Computed values

Within RPBE//rev-vdW-DF2, the reaction PtF6(g) + 3/2 (CH3)2NNH2(g) → Pt(s) + CH3NCH2(g) + HCN(g) + 1/2 N2(g) + 6 HF(g) (remark: this method missed its lab check, putting depositions too far uphill) is found to have a ZPE-uncorrected reaction energy (electronic energies only) of -7.12 eV, a reaction Gibbs energy at 200 °C with all gaseous species at partial pressures of 1 bar of -11.68 eV, a reaction Gibbs energy at 300 °C with all gaseous species at partial pressures of 1 bar of -12.55 eV and a reaction Gibbs energy at 400 °C with all gaseous species at partial pressures of 1 bar of -13.41 eV. A complex of a N vacancy defect and a substitutional Si impurity at the Al site (v_N–Si_Al) in w-AlN (charge -3, spin 1/2, about Cs symmetry, nucleus: Al with 3 N at 1.91 to 1.93 Å and 1 Si at 2.35 Å, 2.35 Å from the atom with the most spin) was studied in PBEsol on HSE06 geometries, where its aluminum-27 nuclear quadrupole coupling eQV_zz/h equals -5.69 MHz and its Voronoi spin population of the atom equals 0.032 electrons. Within HSE06 on r2SCAN geometries, an O atom (neighbours Ga at 1.91 Å (which has 5 O), Ga at 1.91 Å (5 O), In at 2.20 Å (5 O); 3.59 Å from the defect) at an O vacancy with one H 3.6 Å away (charge -1; as H on metal; the missing O was bonded to 2 In and 1 Ga; the metals nearest to the vacant site are Zn at 1.5 Å, In at 1.9 Å, Zn at 2.1 Å, Zn at 2.6 Å and Ga at 3.0 Å) in a-InGaZnO₄ cooled at a rate of 270 × 10¹² K/s (remark: such values missed their lab check; a learned potential made the glass; metals trap two of the electrons, and in HSE06 such forms are almost never as stable as charge +1; includes a lasting rearrangement of the glass) is found to have a ¹⁷O C_Q of 3.36 MHz and an asymmetry parameter η of the electric field gradient tensor of 0.70. polar orthorhombic (Pca21) ZrO₂ with Zn on 3.12% of the cation sites and compensating vacancies on 1.56% of the O sites ((111) film, 0% biaxial strain, Zr₃₁ZnO₆₃ SQS cell, homogeneous polarization switching via Pbcm with O crossing the cation planes) was studied in DFT-r2SCAN (remark: not checked against measurements), where its polarization switching barrier equals 136.8 meV per formula unit, its energy of the polarization-reversed state with respect to the starting state, for a fixed dopant arrangement equals 0.0 meV per formula unit and its Ps = ΔP/2 along the c axis equals 67.5 μC/cm². The band of the bend of CH bonded to two C (the 6th highest in wavenumber of 9 such; one mode per cell) at the reacting site after the step N-H* + SiPh(OMe)3 → N-SiPh(OMe)2* + MeOH on β-Si3N4(0001) with 6.0 NH2 and 6.0 NH per nm² (1.5 nm² cell) was studied in rev-vdW-DF2 (remark: not checked against measurements; the product may have lower forms), where its infrared band strength per cell for out-of-plane polarisation equals 0.1 km/mol. Within r2SCAN+rVV10, a C atom (in C4F5; bonded to 2 C and F) of reacted hexafluorobutadiene (split into C4F5 (on Hf and O) and F (on Hf)) on fluorinated monoclinic HfO2(001), with 7.6 bridging F per nm² (coverage 0.95 per nm²) (remark: one of several forms of this termination; the surface is metastable, as it has a lower form; other products may be lower) is found to have a shortest C–C bond of 1.33 Å, a longest C–C bond length of 1.43 Å, a C-F bond distance of 1.40 Å and a height above the topmost non-hydrogen atom of the adsorbate-free surface of 1.6 Å. interstitial H near the interface of SiO₂ on the polar faces of Al₀.₂₅Ga₀.₇₅N (SiO₂/Al₀.₂₅Ga₀.₇₅N(0001̄) (N face) interface 2, 2.6 Å into the Al₀.₂₅Ga₀.₇₅N, 1 N bonded at q = +1, 3 Al bonded at q = -1) was studied in DFT-HSE06 (remark: one site in one model; the H stays a proton, with its electrons on the stack's own atoms; this method missed its lab check), where its isotropic Ga-69 hyperfine coupling constant of the atom with the largest spin density, charge state 0 equals 1786.2 MHz. Within DFT-r2SCAN, an O atom (bonded to 3 Ga and 1 Zn; 3.76 Å from the defect) at an O vacancy (charge +2; the missing O was bonded to 2 Ga and 1 Zn; nearest metals Ga at 1.8 Å, Zn at 2.4 Å, Ga at 2.5 Å, Ga at 3.2 Å and Ga at 3.5 Å) in gallium zinc oxide (amorphous, 5 Ga per 1 Zn) (remark: not checked against measurements; a learned potential made the glass; without the cell's charged background, about 0.2 eV higher per unit of positive charge; with the core hole its sign may differ) is found to have an initial-state O 1s core-level binding energy shift relative to the O average in the defect-free film of 0.03 eV and an initial-state ΔBE(O 1s) vs. the same atom without the defect of 0.37 eV. An added Cl atom in Al₂Pt [Fm3̄m, cubic] (Pt-site kick-out, with the displaced Pt kept in the cell) was studied in RPBE (remark: not checked against measurements), where its defect formation energy relative to the lowest-energy Cl site at the Pt-rich limit where a native defect becomes spontaneous equals 0.00 eV, its defect formation energy relative to the lowest-energy Cl site at the Al-rich limit where a native defect becomes spontaneous equals 1.30 eV and its formation energy relative to the most stable Cl site, at the midpoint of the chemical potential range equals 0.60 eV. Within r2SCAN+rVV10, the hydroxylated (111) surface of MgO bearing 13.1 bridging OH groups per nm², following uptake of 6.6 HCl molecules per nm² (0.92 nm² surface cell) (remark: a rebuilt layer, which a real surface needn't reach) is found to have an avg. Bader partial charge, added Cl on 1 Mg of -0.83 e and a d(Cl-Mg), mean for added Cl bonded to 1 Mg of 2.308 Å. the reaction Ru(Me-amd)2(CO)2(g) + Al(CH3CH(CH2)CH3)3(g) → RuAl(s) + 3 CH3C(CH2)CH3(g) + 4/3 CH3CCH(g) + 4 HCN(g) + 2 CO(g) + 35/6 H2(g) (Me-amd: N,N'-dimethylacetamidinate) was studied in CCSD(T) with measured sublimation enthalpies and rev-vdW-DF2's formation energy of the solid, where its reaction enthalpy ΔH at T = 298 K equals 9.08 eV. A substitutional Ru impurity at the Si site (Ru_Si) in 4H-CSi [P6₃mc, hexagonal] (4H polytype, charge -1, spin 1/2, on the hexagonal site of Si, about Cs symmetry, nucleus: Si with 4 C at 1.85 to 1.90 Å, 3.09 Å from the atom with the most spin, mean of 2 alike) was studied in DFT-HSE06 (remark: the isotropic part lacks core polarization), where its isotropic hyperfine interaction with the ²⁹Si nucleus equals -18.4 MHz and its anisotropic ²⁹Si hyperfine constant b (A∥ = a + 2b) equals -1.37 MHz. the first intermediate in the aqueous cleavage of the Si-Si bond of SiH2F-SiH3 (a cluster model of silicon) by water (helped by NH3) (3 further explicit waters, etchant at 1 mol/L, associative path; at this point: adduct) was studied in B3LYP-D4/C-PCM, where its silicon–silicon separation along the bond to the leaving group equals 2.360 Å, its length of the new Si-O bond equals 1.815 Å and its angle between the newly formed bond and the leaving-group bond equals 93 degrees. Within RPBE, a single Al atom adsorbed at an A-type, square-microfaceted step of Re(0001) is found to have an energy at the lower step edge relative to the terrace of -0.987 eV. Mg,W-codoped polar orthorhombic ZrO₂ (Pca2₁) with 3.12% Mg and 3.12% W on the cation sites (cell relaxed to zero stress, single Zr₃₀MgWO₆₄ SQS, all units switched together through Pbcm, oxygen penetrating the cation planes) was studied in DFT-PBEsol (remark: the same calculation in r2SCAN+rVV10 missed its lab check; real films switch at far lower fields), where its homogeneous-switching coercive field from the path's steepest slope, forward equals 14.6 MV/cm and its intrinsic coercive field for backward switching, from the steepest slope of the energy path equals 14.6 MV/cm. Be [P6₃/mmc, hexagonal] ([0001] tensile deformation with full transverse and shear relaxation) was studied in DFT-r2SCAN, where its initial modulus of elasticity equals 400 GPa. Within DFT-r2SCAN, a substitutional Ru impurity at the Al site (Ru_Al) in ordered Ga₀.₈₇₅Al₀.₁₂₅As [F4̄3m, cubic] (chemically ordered alloy) is found to have a distance between Ru and its nearest neighbor As in the +1 charge state of 2.38 Å, an off-center displacement of Ru (charge state +1) of 0.04 Å, a distance between Ru and its nearest neighbor As in the 0 charge state of 2.38 Å and an off-center displacement of Ru (charge state 0) of 0.03 Å. Zn at the coincidence interface of Cu(111) with N-terminated wurtzite AlN(000-1) (one solute atom per 0.72 nm², matched at 13:9 surface cells, rotated by 13.9°, AlN strained by -2.2% and -2.2%) was studied in RPBE (remark: the same calculation in r2SCAN missed its lab check; an idealized interface, with no sites tried inside the AlN; the cell's two interfaces act on each other across the thin layer; the conductor would break within itself first; the fracture surfaces are metastable), where its Rice-Wang change in work of separation per solute atom, solute on the Cu fracture surface (negative if embrittling) equals 0.20 eV. Within DFT-r2SCAN, a complex of O in an interstitial position and a substitutional P impurity at the Ge site (Oᵢ–P_Ge) in zincblende Si₀.₅Ge₀.₅ (an ordered alloy, charge -1, C2v symmetry, local vibrational mode: the 5th highest of 8, mostly of atoms other than the defect's O and P) is found to have a squared amplitude of the normalised mass-weighted eigenvector on a Si atom 1.72 Å from the defect O, larger of 2 such values of 0.20, a kinetic energy fraction of the mode localized on the smaller contributor of the 2 Si neighbors at 1.72 Å from the defect O of 0.20, a squared amplitude of the normalised mass-weighted eigenvector on a Si atom 2.28 Å from the defect P, larger of 2 such values of 0.06 and a kinetic energy fraction of the mode localized on the smaller contributor of the 2 Si neighbors at 2.28 Å from the defect P of 0.06. The Sn–vacancy pair (v_C–Sn_C) in diamond (C) (charge +1, spin 1/2, about C2h symmetry, nucleus: C with 3 C at 1.51 to 1.52 Å and 1 Sn at 2.10 Å, 2.85 Å from the atom with the most spin, mean of 4 alike) was studied in r2SCAN on HSE06 geometries (remark: in a test radical the isotropic part was over 25% off the all-electron value), where its isotropic HFCC for ¹³C equals 24.0 MHz and its ¹³C anisotropic hyperfine parameter b (A∥ = a + 2b) equals 8.69 MHz. A surface Si atom (bonded to 4 Ni and Si, and to Zn of the adsorbate; 0.1 Å below the adsorbate-free surface's top heavy atom) beside intact adsorbed ZnEt2 on bare NiSi (010) substrate (Pnma axes, b < a, c) (surface concentration Γ = 0.44 nm⁻²) was studied in PBEsol ΔSCF on r2SCAN+rVV10 geometries (remark: its lab check passed, but had no case like this; the thin slab distorts; the surface is metastable, as it has a lower form; at best metastable, as a reacted form is lower), where its Si 2p3/2 core-level binding energy relative to EF (calibrated against one experimental peak) equals 99.52 eV and its Si 2p3/2 chemical shift referenced to the substrate's own Si 2p3/2 line equals -0.25 eV. Within RPBE//rev-vdW-DF2, the elementary step (CH₃)₂NNH₂* → CH₃N(CH₂)NH₂* + H* on CH₃-covered Ru(0001) with 5.9 preadsorbed CH₃ per nm² (surface cell area 1.02 nm²) is found to have a ΔETS relative to the clean surface (gas-phase reference for both) of 0.98 eV. Within LAK on r2SCAN geometries, an O atom (bonded to 3 Zn; 2.87 Å from the defect) at interstitial H (charge -1; as a hydroxyl; nearest metals Zn at 2.4 Å, Zn at 2.9 Å, In at 2.9 Å, Zn at 2.9 Å and In at 3.0 Å) in indium zinc oxide (amorphous, 1 In per 3 Zn) (remark: such values missed their lab check; a learned potential made the glass; it may ionize in a larger cell; metals trap two of the electrons, and in HSE06 such forms are almost never as stable as charge +1; includes a lasting rearrangement of the glass) is found to have a ¹⁷O C_Q of 4.12 MHz. the exchange reaction SiH₃Br(g) + AlH₃(g) → SiH₄(g) + AlH₂Br(g) was studied in transition-state theory with Eckart tunneling on PW6B95-D3(BJ)//ωB97X-D3(BJ) (remark: not checked against measurements; overstated, as the saddle lies below the reactants), where its common logarithm of the high-pressure limiting rate coefficient in cm³ molecule⁻¹ s⁻¹ at 100 °C equals -11.9, its common logarithm of the high-pressure limiting rate coefficient in cm³ molecule⁻¹ s⁻¹ at 200 °C equals -12.0, its common logarithm of the high-pressure limiting rate coefficient in cm³ molecule⁻¹ s⁻¹ at 300 °C equals -12.1 and its common logarithm of the high-pressure limiting rate coefficient in cm³ molecule⁻¹ s⁻¹ at 400 °C equals -12.1.